Computed values

monoclinic K3PdIn2O6 (C2/m) was studied in HSE06, where its calculated band gap E_g equals 2.53 eV.
Within r2SCAN, orthorhombic rubidium dimolybdate (Ama2) is found to have a shear modulus of 13.7 GPa, an elastic modulus (E) of 35.3 GPa, a lateral contraction ratio ν of 0.29, a ρ_calc of 4.00 g cm⁻³, an incompressibility K of 27.9 GPa and an elastic anisotropy index Aᵁ of 0.10.
Within r2SCAN, monoclinic InGa2CrSe6 (C2/c) is found to have a principal component of the electric field gradient at the indium site of -7.05 ×10²¹ V/m², an EFG asymmetry parameter η at the In site of 0.04, a magnitude of the In quadrupole coupling constant of 132 MHz, a maximum indium nuclear quadrupole resonance (NQR) frequency of 21.9 MHz, a principal component of the electric field gradient at the gallium site of 3.28 ×10²¹ V/m² and an EFG asymmetry parameter η at the Ga site of 0.86.
Within r2SCAN, BaZnIn (P-6m2) is found to have a Fermi-level DOS projected onto Ba 5d orbitals (per eV per Ba atom) of 0.51, a Fermi-level DOS projected onto Zn 3d orbitals (per eV per Zn atom) of 0.007, a Fermi-level DOS projected onto In 5s orbitals (per eV per In atom) of 0.013 and a Fermi-level DOS projected onto In 5p orbitals (per eV per In atom) of 0.72.